stannite Cu2CdSiTe4 in I-42m, Bi substituting for Cd, 1 in 4 by hybrid DFT (HSE06) => calculated largest energy gap near the Fermi level 0.210 eV, calculated HOMO-LUMO gap 0.000 eV
Hf2TiNbN4 in I-4m2, (100) surface, 11.0 Å film by BEEF-vdW (remark: doubtful: it includes the strain energy of another functional's geometry) => surface energy 1.4 J/m2
low-temperature CrI$_{3}$, 2D sheet, 2 layers by DFT (LDA) => largest local spin magnetic moment μ$_{spin}$ 2.846 μ_B, magnetocrystalline anisotropy energy (positive for an easy axis) 0.159 meV/atom, magnetocrystalline anisotropy energy per unit film area (positive for an easy axis) 0.976 mJ/m², orbital moment m$_{orb}$ of the most strongly magnetic element 0.095 μ_B
CdRb$_{2}$F$_{2}$Cl$_{2}$ in I4/mmm, #139 by DFT (LDA) => conduction-band effective mass 0.46 m_e
SnMgAt$_{4}$, 2D sheet by rMS-RPBEl => calculated largest energy gap near the Fermi level 1.872 eV, calculated HOMO-LUMO gap 1.872 eV
PtMo$_{4}$Ta$_{5}$ (110) in P4/mmm, #123, 6.8 Å film by PET-OMAD-S (machine-learned potential) => surface energy 2.8 J/m2
α-V2O5 in Pmmn, Ir substituting for V, 1 in 8 by DFT (r2SCAN) => a 3.562 Å, b lattice parameter 11.80 Å, cell length c 4.198 Å, mean dopant-site bond length (CN = 5) 1.924 Å, relative change in volume per atom -1.076 %
BaV2F12 in P1 by PET-MAD-S 1.6+D3(BJ) (machine-learned potential) => lowest zone-center optical phonon frequency (negative if imaginary) 45.67 cm⁻¹
WNb$_{2}$HfN$_{4}$ in P-6m2, #187 by r2SCAN+SOC (remark: doubtful: it includes the strain energy of another functional's geometry) => heat of formation -1.1 eV atom⁻¹
AlFeCr$_{2}$ in F-43m, #216, neutral Vac$_{Cr}$ defect (next to 4 Cr and 4 Fe), 32-atom cell by BLYP (remark: doubtful) => average DOS within approximately ±0.4 eV of the Fermi level 0.938 states/eV per atom, spin polarization P close to the Fermi level -48.81 %, cell spin magnetic moment 13.32 μ_B, largest local spin magnetic moment μ$_{spin}$ 1.812 μ_B
FeMn$_{3}$Hf$_{2}$ in R-3m, #166 by DFT (r2SCAN) (remark: doubtful: the average over energy may be far from the value at the Fermi level itself, and can even change the other way) => average DOS within approximately ±0.4 eV of the Fermi level 0.842 states/eV per atom
Ni$_{2}$ZrHfGe$_{2}$ in Pmn2$_{1}$, #31 by DFT (r2SCAN) => average DOS within approximately ±0.4 eV of the Fermi level 0.390 states/eV per atom, enthalpy of mixing ΔH$_{mix}$ from the Pnma end members HfNiGe and ZrNiGe 1.072 meV/atom